Calculated properties

[DFT-LDA] Sn5ZnO6 (Pmm2), sheet, 2 layers (remark: doubtful): electron affinity (EA) = 3.29 eV
[DFT (PBE)] α-quartz GeO2 (P3121), (0001) surface, 5.8 Å film: electron affinity (EA) = 6.14 eV
[DFT (PBEsol)] PbSO3 (P2_1/m), (010) surface plane, 10.6 Å film: electron affinity (EA) = 3.05 eV
[revPBE] chalcopyrite CdGeP2 (I-42d), (110) surface, 10.1 Å film: electron affinity (EA) = 4.19 eV [experiment: CdGeP2 (chalcopyrite, I-42d): electron affinity = 3.98 eV]
[WC] AlN, sheet: electron affinity (EA) = 2.43 eV
[HSE06 hybrid DFT] TiO2, (001) film, about 9 Å thick: electron affinity (EA) = 3.42 eV
[HSE06 hybrid DFT] HgZnTe2 (R3m), (11-20) surface, 11.3 Å film: electron affinity (EA) = 4.06 eV
[DFT (PBEsol)] NaTaO3 (R3c), (11-20) surface plane, 11.0 Å film: electron affinity (EA) = 3.51 eV
[HSE06@PBE] RbF (Fm-3m), (001) surface, 10.9 Å film: electron affinity (EA) = 0.62 eV
[WC] β-Si3N4, (0001) surface plane, 7.3 Å film: electron affinity (EA) = 3.93 eV [experiment: Si3N4 (amorphous): electron affinity = 2.1 eV]
[PBE+D3(BJ)] InTe, sheet: electron affinity (EA) = 3.91 eV
[PBE+D3(BJ)] ordered In0.5Ga0.5Se (P6_3mc), sheet, 1 layer (remark: doubtful): electron affinity (EA) = 4.45 eV
[r2SCAN meta-GGA] BiSb3Se2Te4 (Cm), sheet, 2 layers (remark: doubtful): electron affinity (EA) = 4.37 eV
[SCAN] ordered Mg0.8Zn0.2O (C2/m), (100) surface plane, 17.2 Å film: electron affinity (EA) = 3.92 eV
[HSE06@PBE] monoclinic HfO2 (P21/c), (010) surface, 5.2 Å film: electron affinity (EA) = 1.63 eV [experiment: HfO2 (phase not stated): electron affinity = 2.7 eV]
[DFT (PBEsol)] h-MgO, (10-10) surface plane, 12.1 Å film: electron affinity (EA) = 2.19 eV [experiment: MgO (rocksalt, Fm-3m): electron affinity = 0.85 eV (300 K)]
[DFT (PBE)] TiVO4 (Pmn2_1), (100) surface plane, 4.4 Å film: electron affinity (EA) = 5.31 eV
[DFT-LDA] ordered MoSe1.5S0.5, sheet (remark: doubtful): electron affinity (EA) = 3.91 eV
[PBE+D3] P, Sb_{P} in a sheet, under +0.8% of biaxial strain in its plane, 12.5% Sb (remark: doubtful): electron affinity (EA) = 3.83 eV
[DFT (PBEsol)] ordered Hg0.5Cd0.5Se, (11-20) film, about 9 Å thick: electron affinity (EA) = 4.67 eV
[PBEsol+D3] SiGe2N4 (P21/m), (010) surface, 7.6 Å film: electron affinity (EA) = 4.88 eV
[DFT-LDA] galena (PbS), (110) surface plane, 12.5 Å film: electron affinity (EA) = 3.81 eV [experiment: PbS (Fm-3m): electron affinity = 4.6 eV (300 K)]
[HSE06@PBE] GeSi4 (C2/m), (100) surface, 11.3 Å film, hydrogen-capped: electron affinity (EA) = 3.37 eV
[HSEsol] θ-Al2O3 (C2/m), (100) surface, 11.6 Å film: electron affinity (EA) = 2.30 eV [experiment: Al2O3 (phase not stated): electron affinity = 1.35 eV]